Simulation summary

Task: estimate the r2SCAN+U result for Mg2CoF6 (R3).
Answer: rms displacement along one axis at 298 K (Mg) 0.086 Å, rms displacement along one axis at 298 K (Co) 0.084 Å and rms displacement along one axis at 298 K (F) 0.100 Å

Task: estimate the DFT-r2SCAN result for Mg3Ti2O7 (Cmc21).
Answer: rms displacement along one axis at 298 K (Mg) 0.082 Å, rms displacement along one axis at 298 K (Ti) 0.064 Å and rms displacement along one axis at 298 K (O) 0.076 Å

Q: What does DFT-r2SCAN give for Ca2TaN3 (Cmc2_1)?
A: The rms displacement along one axis at 298 K (Ca) is 0.083 Å, the rms displacement along one axis at 298 K (Ta) is 0.067 Å and the rms displacement along one axis at 298 K (N) is 0.086 Å.

Task: estimate the r2SCAN+rVV10 result for CsGdTe4 (P4/nbm).
Answer: rms displacement along one axis at 298 K (Cs) 0.165 Å, rms displacement along one axis at 298 K (Gd) 0.118 Å and rms displacement along one axis at 298 K (Te) 0.127 Å